Computed values

| Crystal | Symmetry | Method | Result |
|---|---|---|---|
| Ga2La3Zn | P4/mmm | r2SCAN meta-GGA | average QTAIM charge of La 1.19 e; average QTAIM charge of Zn -1.04 e; average QTAIM charge of Ga -1.26 e |
| H2O10P3V | P2_1/c | r2SCAN+U shifted to the HSE06 gap | absorption threshold for vertical transitions at α = 1 μm⁻¹ 3.53 eV; calculated excess of the optical onset over the energy gap 0.15 eV; absorption threshold for vertical transitions at α = 10 μm⁻¹ 5.61 eV; direct absorption coefficient at 589 nm 0.00 per μm; ideal PCE at 0.5 μm absorber thickness (direct transitions only) 0.9 % |